First-principles data

ωB97M-V//PBE0-D3(BJ) predicts that gaseous AgMe has a ground-state spin multiplicity of 1. RPBE//rev-vdW-DF2 gives the reaction Hf(N(CH3)2)* → Hf* + N(CH3)2* on Si-terminated HfSi(210) (axes b < c < a) an activation barrier from the adsorbed reactant of 1.38 eV. r²SCAN + Landauer transport predicts that the fcc Rh(111) / 11 atomic planes of N-terminated rock-salt TiN(111) / fcc Rh(111) junction (listed from the bottom up, matched at 9:7:9 surface cells, strained by up to 1.2%, each crystal's close-packed rows turned from the last one's by 19° then 19°, the two leads twinned) (remark: this method missed its lab check on sharp joins of pure metals; an idealized interface; it has moments that may be an artifact) has a specific resistance of 2.34 fΩ m², a mean electron reflection probability of 83.7 % and a Landauer conductance per area of 0.3577 ×10¹⁵ S/m². rev-vdW-DF2//r²SCAN+rVV10 predicts that the reaction Hf* + 4 Cl* + 2 CH3SH(g) → Hf vacancy + HfCl2(SCH3)2(g) + 2 HCl(g) at a top Hf atom (originally bonded to 4 O and 3 Cl) on chlorinated monoclinic HfO2(-111), with 9.2 Cl per nm² (1.31 nm² cell) (remark: r2SCAN+rVV10 missed its lab check on which materials etch; includes the strain of a crowded layer; may include a rearrangement of the surface) has an overall reaction energy per atom removed of 2.10 eV.